We ran r2SCAN+rVV10 on RbNdTe2 in R-3m, no. 166 and found that its effective hole mass parallel to the ab plane is 0.40 m0 and its c-axis hole mass m_h,c is 2.3 m0.
When Ac4ThP5 in I4/m is calculated with r2SCAN+rVV10, the occupation n_6d per Ac atom is 2.0, the occupation n_5f per Ac atom is 0.4, the DOS-weighted average of E − E_F over occupied Ac 5f states is -3.32 eV, the occupation n_6d per Th atom is 2.4, the occupation n_5f per Th atom is 0.5 and the DOS-weighted average of E − E_F over occupied Th 5f states is -1.98 eV.